At the r2SCAN+rVV10 level, the band of the bend of OH bonded to Hf and La (mixed with the bend of OH bonded to three La; one mode per cell) at the reacting site after the step O-H* + O-HfCl3* → (O)2HfCl2* + HCl (earlier: HfCl4 binds at O-H and loses Cl as HCl) on hydroxylated hexagonal La2O3(0001), with 10.0 OH per nm² (1.2 nm² cell) (remark: such values missed their lab check in r2SCAN+rVV10; one of several forms of this termination; the product may have lower forms) shows a harmonic wavenumber of 646 cm-1 and a harmonic wavenumber with D in place of H of 482 cm-1.

At the transition-state theory on RPBE with PBEsol's prefactor level, a single Au adatom at a close-packed step of Nb(110) (remark: the same calculation in r2SCAN+rVV10 missed its lab check on barriers; the slab's magnetism may be an artefact; the prefactor is assumed, and may be tenfold off) shows a rate per path of descending the step by exchange (25 °C) of 0.00036 s⁻¹, a rate per path of descending the step by exchange (100 °C) of 0.44 s⁻¹, a rate per path of descending the step by exchange (250 °C) of 1500 s⁻¹ and a rate per path of descending the step by exchange (400 °C) of 130000 s⁻¹.

At the r2SCAN+rVV10 level, antipolar Pbca-Hf0.5Zr0.5O2 with 3.12% of the host cations replaced by gallium and 3.12% by phosphorus (stress-free, one quasi-random Hf15Zr15GaPO64 cell) shows an effective coordination number of Ga of 5.6, a mean bond length of Ga of 2.026 Å, an effective coordination number of Hf of 6.7, a mean bond length of Hf of 2.129 Å, an effective coordination number of Zr of 6.7 and a mean bond length of Zr of 2.142 Å.

According to r2SCAN+rVV10, antipolar orthorhombic (Pbca) Hf0.5Zr0.5O2 with S on 6.25% of the anion sites (stress-free, one quasi-random Hf16Zr16O60S4 cell) has a volume per cation site of 34.46 Å³.

According to optB88-vdW//rev-vdW-DF2, the surface reaction AlH(acac)(ads) → AlH(ads) + acac(ads) on Al/Ru-terminated RuAl(110) (acac: acetylacetonate) (remark: the same calculation in rev-vdW-DF2 missed its lab check; DFT didn't follow the whole path) has an activation barrier from the adsorbed reactant of 1.58 eV.

At the r2SCAN ΔSCF on r2SCAN+rVV10 geometries level, a surface Hf atom (bonded to 6 O, and to Cl of the adsorbate; 1.4 Å below the adsorbate-free surface's top heavy atom; one of 4 alike) beside reacted WCl6 (split into Cl5W (on Hf and O) and Cl (on Hf)) on clean monoclinic HfO2(-111) surface (coverage 0.76 per nm²) (remark: its lab check passed, but had no case like this; its calibration, in a metal, may not carry over; other products may be lower; less sure for a transition metal in a compound) shows a core-level Hf 4f7/2 binding energy (from the vacuum level of the adsorbate-free surface, calibrated to one measured line) of 21.53 eV.

At the PBEsol level, a defect pair of an O monovacancy and Cl incorporated on the O sublattice in rutile GeO2 (P4_2/mnm) (in the lowest form on its migration path) (remark: not checked against measurements) shows a lowest principal value of the elastic dipole (positive if it expands the crystal) (charge +1, Fermi level at the valence band top) of -2.3 eV, a middle principal value of the elastic dipole (positive if it expands the crystal) (charge +1, Fermi level at the valence band top) of 12.0 eV and a highest principal value of the elastic dipole (positive if it expands the crystal) (charge +1, Fermi level at the valence band top) of 18.5 eV.

At the HSE06 level, C on O's site next to Si on Zr's site in monoclinic ZrO2 (P21/c) (in its lowest form at each charge) (remark: not checked against measurements) shows a transition level above valence band (+3/+2) of 2.80 eV, a pressure coefficient of the transition level's height above the valence band (+3/+2) of -19 meV/GPa and a pressure coefficient of the transition level's depth below the conduction band (+3/+2) of 16 meV/GPa.

At the B3LYP-D4/C-PCM with no outer waters level, the [Mg(H3SiO4)(OH)(H2O)4] species in an aqueous medium (octahedral, singlet, ligand bound by 1 O, protonated at O ×3; ligand, in any protonation state: silicate) shows a bond length from Mg to the ligand's O of 2.005 Å, a bond length from Mg to hydroxide of 2.041 Å, a shortest bond length from Mg to water of 2.121 Å and a longest bond length from Mg to water of 2.201 Å.

At the r2SCAN+rVV10 level, a free-standing HfO2 slab (parent phase: polar orthorhombic Pca21, orientation: (100), cation layers: 6) (polar axis c, 1×2 cell, bare, doped with 2 Lu for Hf and 1 O vacancy per 51 Å² cell, dopants in the outermost cation layer) (remark: not checked against measurements; the doped film is only metastable) shows a mean effective coordination number of Lu of 4.15, a mean bond length of Lu of 2.079 Å, a mean Bader charge of Lu of 2.06 e, a shortest distance from Lu to Lu of 3.74 Å, a shortest distance from Lu to O vacancy of 2.30 Å and a mean change in the bond vectors far from the dopants of 0.01 Å.

According to RPBE//r2SCAN+rVV10, the removal of one surface atom as Ni(g) on initially bare NiSi(010), in the setting Pnma, whose b is the shortest axis, after adsorbing 0.9 S per nm² (1.13 nm² cell) (remark: not checked against measurements; a rebuilt layer, which a real surface needn't reach; an upper bound; the starting surface has a lower form) has a removal energy (at the easiest site found, with any ligands taken from the surface) of 5.32 eV.

According to rev-vdW-DF2//r2SCAN+rVV10, the etch step *AlCl + Cl2(g) → *AlCl-Cl + Cl (on 1 Al), where Cl is shared with Al (Cl2 splitting its Cl-Cl bond; once the site has reacted with 1 Cl2) on clean (10-10) facet of AlN (0.93 nm² cell) (remark: not checked against measurements; a higher saddle may lie on the way; a lower path may exist; a spin crossing wasn't calculated; the saddle covers only a later part of the step) has an activation barrier (from the start of the path) of 0.05 eV and a transition-state energy (relative to the separated reactants) of -2.65 eV.

According to HSE06 on r2SCAN+rVV10 geometries, layered hexagonal ZnO alloyed with Na and Al (4.17% and 4.17% of the cation sublattice, respectively), flat layers imposed (stress-free, one quasi-random Zn44Na2Al2O48 cell) (remark: not checked against measurements) has a highest filled level relative to the wurtzite phase's (aligned at the anions) of -0.03 eV and a lowest empty level relative to the wurtzite phase's (aligned at the anions) of 0.05 eV.

At the HSE06 (partly with r2SCAN force constants) + T-matrix and Boltzmann transport level, W incorporated on the Zn sublattice in GaInZnO4 (R3m) (ordered model, charge +4, no free-carrier scattering, 1e20 defects/cm³) (remark: the same calculation in r2SCAN missed its lab check on dopants that give free carriers; the defect's scattering is probably a little low; the real, disordered material conducts heat much less well) shows a mean phonon-defect scattering rate (0.5 THz) of 0.086 ns⁻¹ and a mean phonon-defect scattering rate (1 THz) of 1.7 ns⁻¹.

According to r²SCAN, a defect pair of the H interstitial and the H interstitial in cubic AlAs (charge 0, atom: Al with 4 As at 2.45 to 2.49 Å, 2.3 Å from the defect) has a Bader charge of Al (ground state) of 1.99 e and a change in the Bader charge of Al (from the perfect crystal) of 0.00 e.

According to PBEsol on rescaled r2SCAN geometries, cleavage fracture on (10-10) planes in Re (P6_3/mmc) (cut between atomic planes 1.59 Å apart) (remark: not checked against measurements; in r2SCAN the structure is unstable, or nearly so, even before it's strained) has a relaxed work of separation (both faces together, in the 1×1 cell) of 6.55 J/m², a rigid work of separation (both faces together, unrelaxed) of 6.82 J/m² and a peak traction (in rigid separation, estimated at r2SCAN's peak opening) of 44.0 GPa.